Ir2Pt2Ni3Al7 [P4/mmm] was studied in PBEsol, where its volume per atom equals 13.0 Å^3/atom. SnHfS2Se2 [Cm, monoclinic] was studied in r2SCAN+D3(BJ), where its Hf-site bond length averaged over the 6 nearest neighbours equals 2.622 angstrom.